Simulation summary

r2SCAN+rVV10 run on organosilicate glass (SiCOH) with CH3/Si = 2/3 (Si27C18O45H54 model), reaction Si-CH3 + H2 → Si-H + CH4 of one molecule with one Si-CH3 bond, at one 1.83 Å bond picked as typical, with the attacked Si bonded to 3 O and 1 C, and the leaving C to 3 H and 1 Si at angles of 109°, 111° and 112° to the bond, in the product (remark: the glass is a bond-switching model) finished: Bader atomic charge Q of the attacked silicon centre = 3.14 e, atoms-in-molecules (AIM) net charge of the molecule's attacking hydrogen = -0.67 e